Calculated properties

At the PBEsol on HSE06 geometries level, the Y-Y pair (Y_Hf–Y_Hf) in ferroelectric orthorhombic HfO₂ (charge -1, spin 1/2, about C1 symmetry) (remark: this charge is never the stable one; the electron may be partly the host's own) shows a total spin population on the Hf atoms of -0.03 electrons, a total spin population on the O atoms of 1.03 electrons and a total spin population on the Y atoms of 0.00 electrons. At the PBEsol on HSE06 geometries level, Mg on Hf's site next to Y on Hf's site in HfZrO4 (Pc) (polar orthorhombic phase, Hf and Zr in alternate (001) planes, charge 0, spin 1/2, about C1 symmetry) (remark: a lower, rearranged state exists) shows a total spin population on the Hf atoms of 0.00 electrons, a total spin population on the Mg atoms of 0.00 electrons, a total spin population on the O atoms of 1.02 electrons, a total spin population on the Y atoms of 0.00 electrons and a total spin population on the Zr atoms of -0.02 electrons. At the r²SCAN on HSE06 geometries level, a Sb atom occupying a Hf lattice site in hafnon (HfSiO₄) (charge 0, spin 1/2, about D2d symmetry) (remark: this charge is never the stable one) shows a total spin population on the Hf atoms of 0.00 electrons, a total spin population on the O atoms of 0.62 electrons, a total spin population on the Sb atoms of 0.35 electrons and a total spin population on the Si atoms of 0.03 electrons.